Formula	Symmetry	Case	Method	Remark	Mean electron mass [m_e]
C26H26Br2N2S3	P-1	-	LDA	-	1.79
Ba₂ZnO₃	Immm	+2% uniaxial strain along [100]	HSE06	-	0.62
C8H32N4O16P4	I-4	at 2 GPa	HSE06+D3(BJ)	-	1.07
SrMoS₄	I4₁/amd	+3% biaxial strain in the (001) plane	HSE06	-	0.63
C7H6N4Se3	P-1	-	HSE12s	-	1.60
Mg6GeO8	Fm-3m	-	WC	-	0.36
C₂₀H₁₄N₂	P1̄	at 2 GPa	rVV10	doubtful: the cell isn't fully relaxed	2.48
COTe	R3m	at 0.5 GPa	rVV10	-	0.88
MgCdZnHgTe4	Pmm2	-	r2SCAN	-	0.10
CaSeO₃	P2₁/c	+0.75% biaxial strain in the (010) plane	PBEsol	-	1.20
Pb₂NiWO₆	C2/m	-	r2SCAN	-	0.93
C₂H₁₀N₂O₅	P2₁2₁2	at 2 GPa	r2SCAN+D3(BJ)	-	1.68
Sr₃Ga₃Ge₂TaO₁₄	P321	-	HSE06	-	0.44
CN	Pnnm	-	HSE06	doubtful: the k-points may have missed a band edge, or a crossing of bands	0.98
SrCaS2O8	R-3	-0.8% uniaxial strain along [0001]	LAK	-	0.48
SnF₄	C2/c	-	mBJ	-	0.76
C₄H₁₂Br₄FeAs	F4̄3m	at 2 GPa	HSE06+D3	doubtful	2.30
Ti3Si2GeN8	Cm	at 10 GPa	SCAN+rVV10	-	0.93
Pd₂TeSeO₆	Cm	+2% uniaxial strain along [010], other dimensions held	mBEEF	-	0.97
Pb2Hf7O16	R-3	-	r2SCAN	-	0.78
CsCN	Pmmn	-	r2SCAN	-	0.96
Ta2Co2AlSb	I-42d	-	PBEsol	doubtful	1.17
C₁₂F₈N₄S₂	C2/m	-	rVV10	doubtful	1.92
HfZr3Se12	Cm	+3% uniaxial strain along [010]	r2SCAN+D3(BJ)	-	0.40
Zr₃TiO₈	P4̄3m	-	HSE12	doubtful	2.48
Cd₄ZnS₅	I4̄m2	-	WC	-	0.13
C₆H₆S₆	P2₁/c	+0.8% uniaxial strain along [010]	rVV10	-	1.49
C₆N₆S₃	P2₁	-	LDA	-	1.28
Pb₄SnSe₂Te₃	R3m	-	TASK	doubtful	0.23
B6NP5	Pmm2	-	LDA	-	0.41
In₄Al₂PAs₅	P3m1	-	r2SCAN	-	0.07
In₃Al₄AsP₆	R3m	-	GAM	-	0.42